First-principles data

Al3N4Ti [Pm-3m]
functional: r²SCAN
density of states at the Fermi level: 0.17 per eV per atom

NiPd3Sn6 [P21/c]
functional: r²SCAN
density of states at the Fermi level: 0.38 per eV per atom

Ga4NiSc5 [P4/mmm]
functional: r²SCAN
density of states at the Fermi level: 0.43 per eV per atom

V2Rh9Ir [P4/mmm]
functional: r²SCAN
density of states at the Fermi level: 0.97 per eV per atom

EuH6Mg2 [P4/mmm]
functional: r²SCAN
density of states at the Fermi level: 0.011 per eV per atom

Cu2F6Rh [Pnnm]
functional: r2SCAN+U
density of states at the Fermi level: 0.38 per eV per atom

TiTa3Nb4 [P4/mmm]
functional: r²SCAN
density of states at the Fermi level: 1.47 per eV per atom

Ga2Rh4Y [Pnma]
functional: r²SCAN
density of states at the Fermi level: 0.48 per eV per atom